DFT results

silicon, ruthenium interstitial, charge 0, spin 1, about Td symmetry, nucleus: Si with 4 Si at 2.35 to 2.36 Å, 5.93 Å from the atom with the most spin, mean of 12 alike / r²SCAN on HSE06 geometries / Voronoi spin population of the atom: 0.006 electrons
hydroxylated m-HfO2(-111) (2.3 terminal OH nm⁻², 2.3 bridging OH nm⁻²), reaction O-H* + O-Hf(NEtMe)3* → (O)2Hf(NEtMe)2* + HNEtMe (later ligand exchange; following O-H* + Hf(NEtMe)4 → O-Hf(NEtMe)3* + HNEtMe; the grafted Hf is bonded to two O of the surface), surface supercell of 1.31 nm² / HSE06-D3(BJ)//r²SCAN+rVV10 (remark: r2SCAN+rVV10 missed its lab check on barriers; a higher saddle may lie on the way) / activation energy: 1.22 eV / reverse activation barrier measured from the adsorbed final state: 0.48 eV / overall energy barrier including desorption (largest rise from any state to a later one): 1.60 eV